DFT results

Crystal  Space group  Method  Result
PZT 50/50  P4mm  r2SCAN meta-GGA  total integrated IR intensity 14653 km/mol; maximum polar LO phonon wavenumber 830 1/cm
phosphorus  P-3m1  r2SCAN+rVV10 and r2SCAN  total integrated IR intensity 0.00 km/mol
PbTiO₄  I4₁md  r2SCAN meta-GGA  total integrated IR intensity 10191 km/mol; maximum polar LO phonon wavenumber 716 1/cm